Computed values

| crystal | system | functional | remark | intrinsic coercive field from the path's steepest slope (forward) [MV/cm] | intrinsic coercive field from the path's steepest slope (backward) [MV/cm] |
|---|---|---|---|---|---|
| Y,Mo-codoped polar orthorhombic HfO2 (Pca2₁) with 6.25% Y and 3.12% Mo on the cation sites | zero pressure, single Hf29Y2MoO64 SQS realization, uniform (no nucleation or domain walls) switching via Pbcm with through-plane O displacement past the cations | r²SCAN | the same calculation in r2SCAN+rVV10 missed its lab check; real films switch at far lower fields | 18.8 | 18.7 |
| polar orthorhombic (Pca21) HfO2 with Mg on 6.25% of the cation sites and compensating vacancies on 3.12% of the O sites | (111) film at -2% biaxial strain, one quasi-random Hf30Mg2O62 cell, uniform polarization reversal through the tetragonal structure | GGA-PBEsol | the same calculation in r2SCAN+rVV10 missed its lab check; the tetragonal structure is distorted; real films switch at far lower fields | 11.6 | 9.4 |
| Pca2₁ Hf0.5Zr0.5O2 with 6.25% Tm on cation sites, compensated by vacancies on 1.56% of O sites | zero pressure, single Hf15Zr15Tm2O63 SQS realization, uniform (no nucleation or domain walls) switching via Pbcm with through-plane O displacement past the cations | GGA-PBEsol | the same calculation in r2SCAN+rVV10 missed its lab check; real films switch at far lower fields | 17.6 | 16.5 |
| ferroelectric orthorhombic (Pca2_1) HfO2 with 1.56% uncompensated oxygen vacancies (per O site) | (001) orientation, 0% equibiaxial strain, Hf32O63 simulation cell, homogeneous switching through the tetragonal (T) phase | r2SCAN+rVV10 | this method missed its lab check; real films switch at far lower fields | 19.1 | 19.1 |
| ZrO2 in space group Pca2₁ (No. 29) | (101)-oriented film under 0% epitaxial (biaxial) strain, coherent switching by the shift-across (SA) path through Pbcm | LDA | the same calculation in r2SCAN+rVV10 missed its lab check; real films switch at far lower fields | 15.0 | 15.0 |
| wurtzite ZnS with Mg on 16.7% of the cation sites | stress-free, one quasi-random Zn40Mg8S48 cell, uniform polarization reversal through the layered hexagonal structure | r²SCAN | the same calculation in r2SCAN+rVV10 missed its lab check; real films switch at far lower fields | 30.3 | 30.5 |
| wurtzite GaN with Mg on 16.7% of the cation sites and Hf on 16.7% of the cation sites | (0001) film at +2% biaxial strain, one quasi-random Ga32Mg8Hf8N48 cell, uniform polarization reversal through the layered hexagonal structure | r2SCAN+rVV10 | this method missed its lab check; real films switch at far lower fields | 20.8 | 20.9 |
| wurtzite Al0.75Sc0.25N with O on 6.25% of the anion sites and compensating vacancies on 2.08% of the cation sites | (0001) film at -2% biaxial strain, one quasi-random Al35Sc12N45O3 cell, uniform polarization reversal through the layered hexagonal structure | r²SCAN | the same calculation in r2SCAN+rVV10 missed its lab check; real films switch at far lower fields | 35.8 | 35.5 |
| Pca2₁ HfO2 with 6.25% La on cation sites, compensated by vacancies on 1.56% of O sites | +1% biaxially strained (111) film, disorder represented by a single Hf30La2O63 SQS, concerted polarization flip along the tetragonal pathway | LDA | the same calculation in r2SCAN+rVV10 missed its lab check; real films switch at far lower fields | 12.5 | 9.4 |
| wurtzite AlN with Sr on 4.17% of the cation sites and Zr on 4.17% of the cation sites | stress-free, one quasi-random Al44Sr2Zr2N48 cell, uniform polarization reversal through the layered hexagonal structure | LDA | the same calculation in r2SCAN+rVV10 missed its lab check; real films switch at far lower fields | 25.7 | 25.3 |
| Pca2₁ HfO2 with 6.25% Sr on cation sites, compensated by vacancies on 3.12% of O sites | film orientation (111), biaxial strain -2%, one Hf30Sr2O62 SQS, switching path: uniform, polar ↔ spacer layer swap | GGA-PBEsol | the same calculation in r2SCAN+rVV10 missed its lab check; real films switch at far lower fields | 6.9 | 3.9 |
| Sc,W-codoped polar orthorhombic ZrO2 (Pca2₁) with 6.25% Sc and 3.12% W on the cation sites | σ = 0, Zr29Sc2WO64 SQS (one configuration), homogeneous P reversal through P4_2/nmc | r²SCAN | the same calculation in r2SCAN+rVV10 missed its lab check; real films switch at far lower fields | 9.8 | 7.3 |
| polar orthorhombic Hf0.5Zr0.5O2 (space group 29) with a cation-site Sn fraction of 6.25% | film orientation (111), biaxial strain -2%, one Hf15Zr15Sn2O64 SQS, switching path: uniform, polar ↔ spacer layer swap | r2SCAN+rVV10 | this method missed its lab check; real films switch at far lower fields | 11.3 | 10.8 |
| wurtzite AlN with 16.7% Ca and 16.7% Ti on the cation sublattice | (0001) film with εxx = εyy = +1% in the film plane, one Al32Ca8Ti8N48 SQS supercell, all dipoles reversed together via the layered hexagonal structure | GGA-PBEsol | the same calculation in r2SCAN+rVV10 missed its lab check; real films switch at far lower fields | 23.2 | 21.7 |
| polar o-HfO2 co-doped with cation-site Sc (6.25%) and anion-site H (3.12%) | at zero stress, one Hf30Sc2O62H2 SQS realization, spatially uniform switching, roles of polar and spacer layers exchanged | r2SCAN+rVV10 | this method missed its lab check; another path to the same state is lower; real films switch at far lower fields | 18.8 | 15.8 |
| w-Zn0.67Mg0.33O with 8.33% Sc and 4.17% compensating vacancies on the cation sublattice | unstressed, one Zn26Mg16Sc4O48 SQS, uniform polarity inversion across the flat-layer hexagonal state | r2SCAN+rVV10 | this method missed its lab check; real films switch at far lower fields | 3.8 | 2.8 |
| polar orthorhombic (Pca21) ZrO2 with La on 3.12% of the cation sites, Sc on 3.12% of the cation sites and compensating vacancies on 1.56% of the O sites | stress-free, one quasi-random Zr30LaScO63 cell, uniform polarization reversal with the polar and spacer layers swapping roles | LDA | the same calculation in r2SCAN+rVV10 missed its lab check; real films switch at far lower fields | 7.9 | 6.4 |
| wurtzite AlN with Mg on 8.33% of the cation sites and Si on 8.33% of the cation sites | (0001) film at -2% biaxial strain, one quasi-random Al40Mg4Si4N48 cell, uniform polarization reversal through the layered hexagonal structure | GGA-PBEsol | the same calculation in r2SCAN+rVV10 missed its lab check; real films switch at far lower fields | 43.4 | 43.3 |
| polar orthorhombic (Pca21) ZrO2 with N on 3.12% of the anion sites and F on 3.12% of the anion sites | stress-free Zr32O60N2F2 supercell, uniform polarization switching through the Pbcm phase, oxygen passing through the cation planes | r2SCAN+rVV10 | this method missed its lab check; real films switch at far lower fields | 14.3 | 13.7 |
| Pca2₁ ZrO2 with 6.25% Er on cation sites, compensated by vacancies on 1.56% of O sites | -2% biaxially strained (111) film, disorder represented by a single Zr30Er2O63 SQS, concerted polarization flip via Pbcm as the oxygens pass between cations from one side of their plane to the other | r2SCAN+rVV10 | this method missed its lab check; real films switch at far lower fields | 14.2 | 12.6 |
| wurtzite AlN with Y on 8.33% of the cation sites, with the dopants filling adjacent basal planes in turn | stress-free, Al44Y4N48 cell, uniform polarization reversal through the layered hexagonal structure | GGA-PBEsol | the same calculation in r2SCAN+rVV10 missed its lab check; real films switch at far lower fields | 25.3 | 25.2 |
| polar orthorhombic (Pca21) Hf0.5Zr0.5O2 with N on 3.12% of the anion sites and compensating vacancies on 1.56% of the O sites | (111) film at 0% biaxial strain, one quasi-random Hf16Zr16O61N2 cell, uniform polarization reversal with oxygen crossing the cation planes, through Pbcm | r2SCAN+rVV10 | this method missed its lab check; real films switch at far lower fields | 18.2 | 17.1 |
| polar o-Hf0.5Zr0.5O2 co-doped with cation-site La (3.12%) and anion-site F (1.56%) | σ = 0, Zr16Hf15LaO63F SQS (one configuration), homogeneous P reversal through P4_2/nmc | r2SCAN+rVV10 | this method missed its lab check; real films switch at far lower fields | 13.2 | 13.5 |
| Al,Ta-codoped polar orthorhombic HfO2 (Pca2₁) with 6.25% Al and 6.25% Ta on the cation sites | 0% biaxially strained (001) film, disorder represented by a single Hf28Al2Ta2O64 SQS, concerted polarization flip along the tetragonal pathway | LDA | the same calculation in r2SCAN+rVV10 missed its lab check; the tetragonal structure is distorted; real films switch at far lower fields | 13.2 | 16.4 |